Calculated properties

RPBE gives interstitial C solute at the asymmetric 53° boundary with planes (12 -10 -2 3) and (-4 -6 10 13) in hcp Ru (123 sites prescreened with a machine-learned potential, this one at rank 3 from the most stable, 0.77 solute atoms per square nanometre) (remark: not checked against measurements) a segregation energy from its most stable site in bulk Ru (negative if bound) of -1.18 eV.

harmonic transition-state theory on optB88-vdW//rev-vdW-DF2 gives CCN(a) → C2(a) + N(a) on the Si-terminated (110) face of Mo₃Si (remark: the same calculation in rev-vdW-DF2 missed its lab check on barriers) a log10 of the forward rate constant in s⁻¹ (200 °C) of 2.0, a log10 of the forward rate constant in s⁻¹ (300 °C) of 3.9, a log10 of the forward rate constant in s⁻¹ (400 °C) of 5.2 and a log10 of the backward rate constant in s⁻¹ (300 °C, per site at unit coverages) of 3.1.

DFT-r2SCAN predicts that an O atom (bonded to 4 In; 3.33 Å from the defect) at interstitial H (charge +1; as a hydroxyl; nearest metals In at 2.6 Å, In at 2.7 Å, In at 2.8 Å, Ga at 3.0 Å and In at 3.2 Å) in non-crystalline In–Ga–Zn oxide with [In]:[Ga]:[Zn] = 10:1:1 (remark: not checked against measurements; a learned potential made the glass; without the cell's charged background, about 0.2 eV higher per unit of positive charge; with the core hole its sign may differ) has an initial-state O 1s binding-energy shift (relative to its element's mean in the defect-free film) of 0.13 eV and an initial-state O 1s binding-energy shift (relative to the same atom without the defect) of 0.21 eV.

binary-encounter-Bethe (BEB) theory on Hartree-Fock orbitals with an ωB97M-V threshold gives gaseous Ti(OEt) (name: ethoxotitanium) (remark: not checked against measurements; Hartree-Fock's electronic state may differ from DFT's; a ground state's spin is unsure) a peak total electron-impact ionization cross section of 11.4 Å² and an electron energy at the peak of the ionization cross section of 72 eV.

rev-vdW-DF2//r²SCAN+rVV10 gives the reaction Ru(tmm)(CO)3 → Ru(tmm)(CO)2* + CO* (Ru(tmm)(CO)3 = tricarbonyl(trimethylenemethane)ruthenium) at a full inhibitor layer of butylphosphonic acid (bound by BuPO3H2 → PC4H10O3* + ½ H2; 5.9 per nm²) on bare Mo(110) (1.54 nm² cell) (remark: not checked against measurements; a surface atom is drawn up, over an unknown barrier; from a constrained structure, not a true saddle; its electronic state is in doubt; the inhibitors move aside, over an unknown barrier) a transition-state energy (relative to the separated reactants) of 10.27 eV, an activation barrier (from the adsorbed state) of 10.54 eV and a shift of the transition-state energy by the inhibitor (inhibited less uninhibited surface, each at its best site) of 15.02 eV.

r²SCAN+rVV10//rev-vdW-DF2 gives TiCl₄* + SiI₃* -> TiCl₃* + SiClI₃* on Si-terminated C54-TiSi₂ (111) (remark: the same calculation in rev-vdW-DF2 missed its lab check; further bonds break past the saddle) an activation barrier from the separately adsorbed reactants of 0.82 eV.

r²SCAN+rVV10 gives a surface O atom (bonded to 2 Ru; level with the surface's top heavy atom; one of 6 alike) of bare, unpassivated (110) RuO₂ a bond length O-Ru of 1.91 Å.

DD-r²SCAN gives a C vacancy in 4H-silicon carbide (at the k site of C, total magnetic moment 0 μ_B for q = 0 and 1 μ_B for q = -1) (remark: one charge is never the lowest (negative U)) a transition level above valence band (0/-1) of 2.83 eV and a transition level below conduction band (0/-1) of 0.67 eV.

optB88-vdW//r²SCAN+rVV10 predicts that the reaction O-H* + RuO4 → O-RuO3(OH)* on amorphous TiO2 with 4.1 OH per nm² (1.46 nm² cell) (remark: not checked against measurements; one patch of a glass that a learned potential made) has a reaction energy (from the separated reactants to the adsorbed products) of 0.11 eV.

PBEsol (partly with r²SCAN force constants) + T-matrix and Boltzmann transport predicts that the Mn interstitial in wurtzite aluminum nitride in P6₃mc, no. 186 (1×10²⁰ cm⁻³ of defects in the +1 charge state, neglecting phonon-carrier scattering) (remark: the same calculation in r2SCAN missed its lab check on dopants that give free carriers; the defect's scattering is probably a little low) has a mean phonon-defect scattering rate from the force-constant change alone (2 THz) of 0.19 ns⁻¹, a mean phonon-defect scattering rate from the force-constant change alone (3 THz) of 0.87 ns⁻¹, a mean phonon-defect scattering rate from the force-constant change alone (4 THz) of 2.5 ns⁻¹, a mean phonon-defect scattering rate from the force-constant change alone (6 THz) of 25 ns⁻¹, a mean phonon-defect scattering rate from the force-constant change alone (8 THz) of 82 ns⁻¹ and a mean phonon-defect scattering rate from the force-constant change alone (12 THz) of 83 ns⁻¹.

LAK gives KNb₄O₅F in P4/mmm, no. 123 (at the r2SCAN equilibrium geometry) a product ρλ of resistivity and mean free path (constant mean free path, along a) of 27.4 ×10⁻¹⁶ Ω m², a product ρλ of resistivity and mean free path (constant mean free path, along c) of 232 ×10⁻¹⁶ Ω m² and a product ρλ of resistivity and mean free path (constant mean free path, from the conductivity's mean over directions) of 38.7 ×10⁻¹⁶ Ω m².

DFT-HSE06 gives Pt2Te3 in R-3m (r2SCAN structure) (remark: without dispersion, so weakly bound layers or chains may lie too far apart) a mean Fermi velocity of 6.97 ×10⁵ m/s.